CaMg3Cu (Cmmm) was studied in r²SCAN, where its electron occupation of the 3d subshell per copper atom equals 9.9 and its occupied Cu 3d band center relative to the Fermi level equals -3.16 eV. Within r2SCAN+U+rVV10 shifted to the HSE06 gap, VH₂Cl₆ (C2, no. 5) is found to have a refractive index n along [010] at λ = 589 nm of 1.85, a refractive index nearly perpendicular to (100) at a wavelength of 589 nm of 1.85 and a principal index of refraction at λ = 589 nm with vibration direction 8° from c of 1.86.